Calculated properties

Compound	Symmetry	Case	Theory	Mean electron mass [electron masses]	lab value
mercuric telluride	P3221	+2% biaxial strain parallel to (0001), zero out-of-plane strain	PBE	0.51	unstrained HgTe (zincblende, F-43m): electron mass 0.03 m_e (300 K, density-of-states)